Calculations on the (010) surface of TlPbZrTaO6 (space group Pmn21) with DFT-r2SCAN (remark: perhaps lowered by a distortion) yield a surface energy of 0.84 J m⁻².